{"compound": "ε-ZrH2", "space_group": "I4/mmm, No. 139", "method": "optB88-vdW//rev-vdW-DF2", "remark": "not checked against measurements", "harmonic enthalpy of formation at 298 K (from solid Zr and H2 gas at 1 bar) [eV/atom]": -0.578}